Computed values

r²SCAN run on 4H-carborundum in P6_3mc, no. 186, silicon-site calcium, k configuration on the Si sublattice, M(q = +1) = 1 μ_B, M(q = 0) = 2 μ_B (remark: the spin is unsure; may be a broken-symmetry spin state; such values missed their lab check) finished: relaxation energy (charge +1, from the geometry of charge 0) = 0.24 eV, Huang Rhys factor (charge +1, from the geometry of charge 0) = 3.7, effective phonon energy (charge +1, along the +1/0 configuration coordinate) = 51 meV, relaxation energy (charge 0, from the geometry of charge +1) = 0.20 eV, Huang Rhys factor (charge 0, from the geometry of charge +1) = 3.2, effective phonon energy (charge 0, along the +1/0 configuration coordinate) = 45 meV
rev-vdW-DF2//r2SCAN+rVV10 run on Ru(0001) surface with a full monolayer of hydrogen adsorbed at fcc sites, H2 adsorbed, A = 1.01 nm² per cell (remark: not checked against measurements) finished: molecular adsorption energy (negative if bound) = -0.04 eV